First-principles data

r2SCAN run on Hf5ZrC4N2 in P3m1, trigonal, neutral vacancy on the C sublattice (V(C)) (site 3 of 4), 48-atom supercell finished: average outward movement of the atoms coordinating the defect site = 0.065 Å, maximum change in position of a host atom = 0.068 Å